First-principles data

Q: What does HSE06-D3(BJ)//r2SCAN+rVV10 give for the reaction O-Ni(C5H5)* + H2O + H2O → O-Ni(OH)* + CpH + H2O (co-reactant's ligand exchange; following O-H* + NiCp2 → O-Ni(C5H5)* + CpH; the grafted Ni is bonded to one O of the surface) on α-cristobalite SiO2(101) with 4.9 Q3 silanols (single Si-OH) per nm² (surface cell area 1.63 nm²) (remark: not checked against measurements)?
A: The co-adsorption energy of both molecules before reaction (negative if bound) is -1.68 eV, the reaction energy (from the separated reactants to the separated products) is 0.70 eV, the reaction energy (from the separated reactants to the separated products, at the best site found) is 0.63 eV, the reaction energy (from the separated reactants to the adsorbed products, before desorption) is 0.03 eV and the desorption energy of both gaseous products is 0.68 eV.

Q: What does LC-ωPBE-D3(BJ)/SMD//B3LYP-D4 with no outer waters give for the binding of C10H12N2O8⁴⁻ to [Sc(H2O)7]³⁺ in water to give [Sc(C10H12N2O8)(H2O)]⁻ and 6 H2O (ligand, in any protonation state: ethylenediaminetetraacetate) (remark: the same calculation in ωB97M-V/SMD missed its lab check; the method's mean absolute error on like measurements is 10.4 log units)?
A: The log10 of the binding constant at 25 °C is 66.5.

Q: What does PBE0-D3(BJ) on r2SCAN+rVV10 geometries give for one Kr atom in hydrogenated amorphous silicon (a-Si:H) containing 10% hydrogen (H12Si108 supercell) (at one cell's bottleneck, in a ring of 8 Si atoms, centred 1.65 Å from the nearest atom of the undisturbed glass, closest contact Kr to H 2.54 Å) (remark: not checked against measurements; a learned potential made the glass; bonds of the glass change; a lower path may be missing)?
A: The barrier to permeation (highest point of the easiest path through the glass, relative to the free gas) is 5.64 eV and the barrier to diffusion (highest point of the easiest path through the glass, relative to the lowest site) is 5.56 eV.

Task: estimate the hybrid DFT (HSE06) result for the complex formed by a H interstitial and Sc incorporated on the Hf sublattice in monoclinic HfO2 (lowest formation energy configuration for each q) (remark: not checked against measurements).
Answer: lowest principal value of the elastic dipole (positive if it expands the crystal) (charge 0) -2.1 eV, middle principal value of the elastic dipole (positive if it expands the crystal) (charge 0) -0.2 eV and highest principal value of the elastic dipole (positive if it expands the crystal) (charge 0) 3.2 eV

Task: estimate the DFT (r2SCAN) result for a free-standing 1.3 nm thick (110) film of Al3Sc (space group Pm-3m) (9 atomic layers, both faces Al-terminated, with 4.2 O atoms/nm² adsorbed in an ordered layer on the top face) (remark: this method missed its lab check on elements' work functions).
Answer: work function (mean of the top and bottom faces) 4.02 eV

Task: estimate the r2SCAN+rVV10 result for the reaction Si-O + H2 → Si-H + H-O of one molecule with one Si-O bond in MgSiO3 in non-crystalline form (scission of one typical 1.73 Å bond, first shell of attacked Si: 4 O, of departing O: 2 Si + 1 Mg, O-centered angles involving this bond 94° and 158°) (remark: a learned potential made the glass; other bonds change too; rough, as the saddle's unstable mode wasn't resolved; a higher saddle may lie on the way).
Answer: zero-point correction to the transition-state energy (relative to the free gas and the empty glass) 0.17 eV

Task: estimate the DFT (r2SCAN) result for La at the symmetric Σ7 [-111] tilt grain boundary on the (321) plane in bcc Mo (solute on the roomiest Mo site, 0.93 nm² of boundary per solute atom) (remark: this method missed its lab check).
Answer: segregation energy from a substitutional site in bulk Mo (negative if bound) -2.48 eV

Q: What does PBEsol ΔSCF on r2SCAN+rVV10 geometries give for an N atom (in H7N3Ta; bonded to 3 H and Ta) of the adsorbed product of the step N-H* + N-Ta(NH2)4* → (N)2Ta(NH2)3* + NH3 (earlier: TaCl5 binds at N-H and loses Cl as HCl, then NH3 replaces the grafted group's Cl with NH2, releasing HCl (four times)) on (10-10)-oriented AlN whose outermost Al atoms each carry one NH2 and whose outermost N atoms each carry one H (θ = 1.08 nm⁻²) (remark: not checked against measurements; one NH2 had gained or lost an atom beforehand, which the equation doesn't show; the product may have lower forms)?
A: The core-level N 1s binding-energy shift (relative to N bonded to 3 H in gaseous NH3) is -0.23 eV.

Task: estimate the DFT (r2SCAN) result for an interstitial W impurity in hydrogenated silicon carbonitride dielectric (amorphous SiCN:H, [H] = 39 at.%) (charge state 0, averaged over the lowest-energy site in each cell) (remark: the glass is a bond-switching model).
Answer: Bader charge of W 1.48 e and net spin moment 0.0 μB

Q: What does LAK on r2SCAN geometries give for an O atom (neighbours Ga at 1.85 Å (which has 4 O), Ga at 1.86 Å (3 O), Ga at 1.89 Å (4 O); 2.87 Å from the defect) at an O vacancy holding one H (charge 0; as H on metal; the missing O was bonded to 3 Ga; nearest metals Ga at 1.6 Å, Ga at 1.7 Å, Ga at 2.3 Å, Ga at 3.3 Å and Ga at 3.4 Å) in amorphous GaZnO_x (Ga/Zn = 5/1) (remark: a learned potential made the glass; this form is never the stable one in HSE06)?
A: The net s spin on the atom (in its PAW sphere) is 0.005 electrons and the net p spin on the atom (in its PAW sphere) is 0.026 electrons.

Q: What does DD-r2SCAN give for an O-on-N antisite defect in sinoite (Si2N2O) (total spin moment of 0 μB in the +1 charge state and 1 μB in the 0 charge state) (remark: one charge is never the lowest (negative U))?
A: The mass-weighted displacement ΔQ between the charge states (+1/0) is 5.31 amu^½ Å and the largest displacement of an atom between the charge states (+1/0) is 0.91 Å.

Q: What does DD-PBE0 on HSE06 geometries give for F on O's site next to N on O's site in MgO (space group Fm-3m) (charge +1, spin 1/2, about C2 symmetry, nucleus: Mg with 4 O at 2.02 to 2.10 Å, 1 N at 2.10 Å and 1 F at 2.25 Å, 2.1 Å from the atom with the most spin, mean of 2 alike) (remark: the sign means little, as η is near 1)?
A: The quadrupole coupling eQVzz/h of ²⁵Mg is 8.50 MHz.